DFT results

compound & space group & system & theory & remark & result \\
\hline
Sr2TiRuO6 & Fm-3m & substitutional aluminum on the ruthenium site, site fraction 1/4 & PBEsol & doubtful & near-Fermi-level density of states (DOS, window half-width ≈ 0.4 eV) 0.232 states/eV per atom \\
SrMgAg5 & I-4m2 & neutral hydrogen interstitial, 28-atom simulation cell & HSE06 & - & near-Fermi-level density of states (DOS, window half-width ≈ 0.4 eV) 0.302 states/eV per atom \\
L21 TaCo2Al & - & substitutional gold on the cobalt site, site fraction 1/16 & PBEsol & - & near-Fermi-level density of states (DOS, window half-width ≈ 0.4 eV) 0.598 states/eV per atom; spin polarization near E_F -8.10 %; net spin magnetic moment per cell 14.01 μ_B; maximum spin magnetic moment on a single atom 1.027 μ_B \\
ScZr3O & R-3m & substitutional tungsten on the zirconium site, site fraction 1/21 & optPBE-vdW & - & near-Fermi-level density of states (DOS, window half-width ≈ 0.4 eV) 1.010 states/eV per atom \\
Ni6CuIn5 & P-6m2 & - & r2SCAN & - & near-Fermi-level density of states (DOS, window half-width ≈ 0.4 eV) 0.533 states/eV per atom \\
La2Ir4AsP3 & P-4m2 & neutral Ir vacancy (site 3 of 3), 30-atom cell & r2SCAN+D3(BJ)-ATM & - & near-Fermi-level density of states (DOS, window half-width ≈ 0.4 eV) 0.446 states/eV per atom \\
AgCuIn4 & Cccm & substitutional palladium on the copper site, site fraction 1/6 & PBEsol & doubtful & near-Fermi-level density of states (DOS, window half-width ≈ 0.4 eV) 0.355 states/eV per atom \\
beta-LaYbS3 & - & - & r2SCAN+D3(BJ)-ATM & - & near-Fermi-level density of states (DOS, window half-width ≈ 0.4 eV) 2.567 states/eV per atom \\
Yb2SnGe2 & P4/mbm & - & r2SCAN & doubtful: two programs disagree under PBEsol & near-Fermi-level density of states (DOS, window half-width ≈ 0.4 eV) 4.254 states/eV per atom \\
HfZrAg & I4mm & - & r2SCAN & - & near-Fermi-level density of states (DOS, window half-width ≈ 0.4 eV) 0.518 states/eV per atom \\
Ta2W3S9Se & R3m & neutral sulfur vacancy (site 7 of 9), 45-atom simulation cell & HSE06 & - & near-Fermi-level density of states (DOS, window half-width ≈ 0.4 eV) 0.177 states/eV per atom \\
LaIr2GeP & P4/nmm & - & r2SCAN+SOC & - & near-Fermi-level density of states (DOS, window half-width ≈ 0.4 eV) 0.495 states/eV per atom \\
Ta4CoP & I422 & neutral P vacancy, 24-atom cell & SCAN+rVV10 & - & near-Fermi-level density of states (DOS, window half-width ≈ 0.4 eV) 0.831 states/eV per atom \\
LaNiSiN & P4/nmm & P substituting for N, 1 in 8 & PBEsol & - & near-Fermi-level density of states (DOS, window half-width ≈ 0.4 eV) 0.477 states/eV per atom \\
Hf5TiC3N3 & P3m1 & O substituting for N (site 2 of 3), 1 in 9 & HSE06 & - & near-Fermi-level density of states (DOS, window half-width ≈ 0.4 eV) 0.207 states/eV per atom \\
RhBiS2 & R-3m & substitutional selenium on the sulfur site, site fraction 1/14 & PBEsol & - & near-Fermi-level density of states (DOS, window half-width ≈ 0.4 eV) 0.269 states/eV per atom \\
Ta3NbMo4 & Im-3m & - & r2SCAN & - & near-Fermi-level density of states (DOS, window half-width ≈ 0.4 eV) 0.740 states/eV per atom; C12 156.4 GPa; C44 60.58 GPa; mixing energy relative to Ta3Mo5 and Ta3Nb5 in the Im-3m structure -45.72 meV per atom \\
TaIrSi & Pnma & substitutional silver on the tantalum site, 25% Ag-doped & AM05 & - & near-Fermi-level density of states (DOS, window half-width ≈ 0.4 eV) 0.527 states/eV per atom \\
SrCu2Al3 & Cmcm & neutral boron interstitial, 24-atom simulation cell & r2SCAN+D3(BJ)-ATM+SOC & - & near-Fermi-level density of states (DOS, window half-width ≈ 0.4 eV) 0.304 states/eV per atom \\
β-W & - & substitutional scandium dopant (12-fold site), site fraction 1/32 & PBEsol & - & near-Fermi-level density of states (DOS, window half-width ≈ 0.4 eV) 0.502 states/eV per atom \\
SrLaAuIn & F-43m & Ca substituting for La, 1 in 8 & vdW-DF2 & - & near-Fermi-level density of states (DOS, window half-width ≈ 0.4 eV) 0.715 states/eV per atom \\
Ta4V5WC5 & P3m1 & substitutional boron on the carbon site (site 1 of 5), 20% B-doped & HSE06 & - & near-Fermi-level density of states (DOS, window half-width ≈ 0.4 eV) 0.307 states/eV per atom \\
PtAg15 & P-6m2 & neutral silver vacancy (site 1 of 5), 32-atom simulation cell & HSE06 & - & near-Fermi-level density of states (DOS, window half-width ≈ 0.4 eV) 0.247 states/eV per atom \\
Ir5Al6 & Immm & - & r2SCAN+rVV10 & - & near-Fermi-level density of states (DOS, window half-width ≈ 0.4 eV) 0.240 states/eV per atom \\